Compound & Space group & System & Method & Remark & Result \\
\hline
intermetallic ZrPtAl & #190 & r2SCAN structure & r2SCAN+SOC + Boltzmann transport with a constant mean free path & not checked against measurements & three-axis average of the transverse orbital MR at a field-mean free path product of 100 T nm 2.6 %; three-axis average of the transverse orbital MR at a field-mean free path product of 1000 T nm 75 %; orbital LMR at B × MFP = 100 T nm (mean of three axes) 0.91 %; orbital LMR at B × MFP = 1000 T nm (mean of three axes) 16 % \\
amorphous indium-zinc oxide (1:2 In:Zn) & - & In atom (bonded to 4 O and 1 H; to 5 O without the defect; 1.89 Å from the defect) at an O vacancy holding two H (charge +2; as one H on metal and a hydroxyl; the missing O was bonded to 2 In and 2 Zn; nearest metals Zn at 1.9 Å, In at 2.0 Å, In at 2.3 Å, Zn at 3.0 Å and Zn at 3.5 Å) & r²SCAN & such values missed their lab check, which had only other elements; a learned potential made the glass & ¹¹⁵In quadrupole coupling C_Q (eQV_zz/h) -211 MHz; asymmetry parameter η of the electric field gradient tensor 0.70 \\
the reaction CNH* → NH* + C* on Si-terminated tetragonal MoSi2(112) & - & - & r2SCAN+rVV10//rev-vdW-DF2 & not checked against measurements; the surface itself rearranges & ΔE_rxn (species adsorbed separately) -0.24 eV \\
Si(001)-(2×1), otherwise clean, 1 subsurface Ge atom under the site & - & reaction GeH3* → GeH2* + H* (decomposition of an adsorbed fragment; the group's H moves to a surface Si atom that is two bonds from its site, and its Ge atom bonds to a surface Si atom that is three or more bonds from its site) at the two atoms of one dimer (Si-GeH3 and Si-H), 2.36 nm² cell & HSE06-D3(BJ)//r2SCAN+rVV10 & not checked against measurements & reaction energy for forming the product at the most favorable site found -1.02 eV \\